Task: estimate the r2SCAN+D3(BJ) result for Sb substituting for S (site 1 of 2) in SrCa5S6 (C2/m) (1 in 18).
Answer: ΔE_sub 4.7 eV

Q: What does r2SCAN+rVV10 give for a Pb substitutional on Ag (Pb_{Ag}) in Ag4SSe (P4mm) (sublattice concentration 1/16)?
A: The ΔE_sub is 0.4 eV.

Q: What does HSE06 hybrid DFT give for an Au substitutional on Pt (Au_{Pt}) (4-fold site) in Ca2TaPt3Si4 (C222) (sublattice concentration 1/9)?
A: The ΔE_sub is 1.3 eV.

Q: What does DFT (PBEsol) give for Hf substituting for Ta (next to 12 Co, 1 Ta and 3 W) in Ta3WCo8 (P3m1) (1 in 9)?
A: The ΔE_sub is -0.2 eV.

Q: What does r2SCAN meta-GGA give for a P substitutional on O (P_{O}) (4-fold site) in Cu2WO5 (C2/m) (sublattice concentration 1/20)?
A: The ΔE_sub is 3.0 eV.

Task: estimate the DFT (PBEsol) result for B substituting for C (next to 4 Si) in WSi2C3 (P3m1) (1 in 12).
Answer: ΔE_sub 1.4 eV

Task: estimate the r2SCAN meta-GGA result for a Mn substitutional on As (Mn_{As}) (6-fold site) in arsenic triselenide (C2/m) (sublattice concentration 1/12) (remark: doubtful: it includes the strain energy of another functional's geometry).
Answer: ΔE_sub -1.5 eV

Task: estimate the r2SCAN+rVV10 result for a Co substitutional on Ge (Co_{Ge}) (site 1 of 2) in germanium disulfide (Fdd2) (sublattice concentration 1/12) (remark: doubtful: it includes the strain energy of another functional's geometry).
Answer: ΔE_sub 1.6 eV

Task: estimate the r2SCAN+D3(BJ) result for Se substituting for Ga in spinel ZnGa2O4 (Fd-3m) (1 in 8).
Answer: ΔE_sub 6.9 eV

Task: estimate the PET-MAD-S 1.6 (machine-learned potential) result for Cu substituting for Mo (12-fold site) in Mo3B2 (P4/mbm) (1 in 18).
Answer: ΔE_sub 0.3 eV

Task: estimate the HSE06 hybrid DFT result for an As substitutional on Se (As_{Se}) in Ag2CdSiS3Se (Cm) (sublattice concentration 1/4) (remark: doubtful: it includes the strain energy of another functional's geometry).
Answer: ΔE_sub 1.7 eV

Q: What does r2SCAN+rVV10 give for a Ge substitutional on C (Ge_{C}) in antiperovskite Ni3ZnC (sublattice concentration 1/8) (remark: doubtful: it includes the strain energy of another functional's geometry)?
A: The ΔE_sub is 1.4 eV.

Task: estimate the WC result for a Ba substitutional on Sr (Ba_{Sr}) in Sr4SbAs (P4/mmm) (sublattice concentration 1/16) (remark: doubtful: it includes the strain energy of another functional's geometry).
Answer: ΔE_sub 0.1 eV

Task: estimate the DFT (PBEsol) result for a W substitutional on Mo (W_{Mo}) in Ta4Mo2RuCo (R-3m) (sublattice concentration 1/8).
Answer: ΔE_sub 0.3 eV

Q: What does DFT (PBEsol) give for a Ga substitutional on Zn (Ga_{Zn}) (6-fold site) in Cu2ZnO4 (R3m) (sublattice concentration 1/4)?
A: The ΔE_sub is -2.2 eV.

Task: estimate the r2SCAN meta-GGA result for a Sn substitutional on Ga (Sn_{Ga}) (site 3 of 3) in LaGa3 (C2/m) (sublattice concentration 1/24).
Answer: ΔE_sub 0.7 eV